Crystal, Symmetry, experimental value, Theory, Remark, Result
cristobalite-type PNO, I212121, -, r2SCAN, doubtful: two programs disagree under PBEsol, mean lattice thermal conductivity at 300 K 59.76 W/(m K); mean lattice thermal conductivity at 300 K with a single isotope of each element 59.83 W/(m K)
zinc-blende ZnS, F-43m, thermal conductivity = 27 W/(m K) (m-ZnS grade), PET-MAD-S 1.6 (machine-learned potential), -, mean lattice thermal conductivity at 300 K 44.38 W/(m K); mean lattice thermal conductivity at 300 K with a single isotope of each element 51.56 W/(m K)
MgS, P63mc, -, PET-OMat-S+D3(BJ) (machine-learned potential), -, mean lattice thermal conductivity at 300 K 19.02 W/(m K); lattice thermal conductivity across the c axis at 300 K 20.36 W/(m K); lattice thermal conductivity along the c axis at 300 K 16.34 W/(m K); mean lattice thermal conductivity at 300 K with a single isotope of each element 19.77 W/(m K)
Ga4As3P, P-43m, -, r2SCAN, -, mean lattice thermal conductivity at 300 K 37.21 W/(m K); mean lattice thermal conductivity at 300 K with a single isotope of each element 37.96 W/(m K)